Simulation summary

| Formula | Space group | Method | Volume [Å³ per atom] |
|---|---|---|---|
| Tl2CuSbS4 | I-42m | r²SCAN+SOC | 28 |